Simulation summary

- Aurivillius Bi$_{2}$NbO$_{5}$F (space group Pca2$_{1}$, No. 29): r2SCAN shifted to the HSE06 gap refractive index along the a axis at 589 nm 2.40, index of refraction for b-polarized light (589 nm) 2.26, refractive index along the c axis at 589 nm 2.38
- Rb3MnGe2Br9 (space group P-3m1): r2SCAN+U+rVV10 shifted to the HSE06 gap RI at 589 nm (polarization ⊥ c) 2.43, refractive index along the c axis at 589 nm 2.45